r²SCAN+rVV10 run on clean AlN(10-10) surface, C atom (bonded to 3 C) of adsorbed Pt(MeCp)Me3 (with a ligand detached from its metal), 1.08 nm⁻² coverage (remark: partly dissociated, with a bond stretched by over 18%) finished: minimum bond distance r_min(C–C) = 1.41 Å, longest C–C bond length = 1.49 Å, z coordinate relative to the highest non-hydrogen atom of the slab without adsorbate = 2.9 Å